Simulation summary

- TaNi7As2 [I4/mmm], neutral Ta-on-Ni antisite (12-fold site), 50-atom cell: DFT (r2SCAN) D(E) averaged from about 0.4 eV below to about 0.4 eV above EF 0.597 states/eV per atom
- tantalum diarsenide [No. 12], Zr at the Ta position, with 16.7% zirconium: DFT (r2SCAN) lattice parameter along the a axis 9.416 angstrom, unit-cell edge length b 3.415 angstrom, lattice parameter c 7.880 angstrom, average distance from the dopant site to its 11 nearest neighbors 2.914 angstrom, lattice volume change on a per-atom basis 1.817 %
- Ga3Al3PSb5 [No. 25], neutral Al vacancy (site 3 of 3), 24-atom supercell, elemental reference states: PET-OMat-S (machine-learned potential) formation energy E_f 2.2 eV
- Mg4AuZn3 [No. 166], Pd at the Au position, 1 out of 4: hybrid DFT (HSE06) D(E) averaged from about 0.4 eV below to about 0.4 eV above EF 0.271 states/eV per atom
- CaMnReO8 [Cm]: PET-OMAD-S+D3(BJ) (machine-learned potential) ΔE_mix vs. P-3m1 CaMn2O8 and P-3m1 CaRe2O8 -1.582 meV atom⁻¹
- TaPd2 [No. 139], (001) slab, 8.4 Å slab: HSEsol theoretical energy band gap 0.0 eV
- Zr3SnN [No. 63], Ti at the Sn position, 1 out of 6: MACE-MPA-0 (machine-learned potential) substitutional energy 1.5 eV
- V2Ru3Ir3 [No. 6], neutral Ir vacancy (site 2 of 3), 32-atom supercell, elemental reference states: BLYP (remark: doubtful: it includes the strain energy of another functional's geometry) formation energy E_f 1.9 eV
- Th2NBiO [No. 119]: hybrid DFT (HSE06) theoretical energy band gap 0.9 eV
- CaBi2O4 [C2/m], (110) surface, 13.3 Å film: DFT (r2SCAN) surface energy 0.7 J m⁻²
- TaNbMnB4 [No. 44], (010) slab, 6.4 Å slab: DFT-PBEsol work function φ 4.8 eV
- orthorhombic beryllium silicon nitride, (100) slab, 7.5 Å slab: MACE-MPA-0 (machine-learned potential) surface energy 2.4 J m⁻²
- MgHf4N5 [No. 87]: AM05 theoretical energy band gap 0.0 eV
- Nb3Mo2 [No. 139], Ti at the Mo position, 1 out of 10: r2SCAN+SOC D(E) averaged from about 0.4 eV below to about 0.4 eV above EF 0.902 states/eV per atom
- Ga2Al2N3P [No. 160]: PET-OMat-S (machine-learned potential) volume per atom 13 Å³ per atom
- Ta5VSi2 [No. 115]: MS1 D(E) averaged from about 0.4 eV below to about 0.4 eV above EF 0.963 states/eV per atom
- LiAgCuTaTe4 [No. 16]: hybrid DFT (HSE06) enthalpy of formation -0.5 eV/atom
- Ti13Ni2 [No. 2]: HISS D(E) averaged from about 0.4 eV below to about 0.4 eV above EF 0.558 states/eV per atom
- distrontium diphosphate [No. 12], Sn at the P position, with 16.7% tin: BLYP total magnetic moment per cell 0.987 μB, maximum atom-resolved spin moment 0.702 μB
- YZnGa2 [No. 123], neutral Y interstitial, 32-atom supercell, elemental reference states: r2SCAN+rVV10 formation energy E_f -0.8 eV
- Pb4GeTe5 [R-3m], (11-20) surface, 8.9 Å film: hybrid DFT (HSE06) E_vac − E_CBM 3.7 eV
- CsPbInBrCl5 [No. 1]: DFT-PBEsol effective mass of electrons 1.10 mₑ
- AuAg [P-3m1], (10-10) surface, 9.9 Å film: hybrid DFT (HSE06) (remark: doubtful: the cells may differ in a second way, such as a distortion that only some of them made, so their differences needn't come from the stated change) work function φ 4.7 eV
- BaSr3Si6 [Amm2]: DFT (r2SCAN) enthalpy of formation -0.5 eV/atom